Simulation summary

We ran r2SCAN+rVV10 on CdHg₂Te₃ in Cc and found that its elongation of the Wulff polyhedron is 1, its flatness of the Wulff construction is 1.03, its surface energy weighted by Wulff facet area fractions is 0.30 J/m², its E_f of a 5 nm nanoparticle is -0.191 eV/atom and its Wulff shape sphericity Ψ is 0.90.
We ran r2SCAN+rVV10 on Ge₃SeS₂ in Pnma and found that its elongation of the Wulff polyhedron is 1.42, its flatness of the Wulff construction is 1.22, its area fraction of the dominant facet family in the Wulff shape is 36 %, its surface energy weighted by Wulff facet area fractions is 0.34 J/m², its E_f of a 5 nm nanoparticle is -0.187 eV/atom and its Wulff shape sphericity Ψ is 0.87.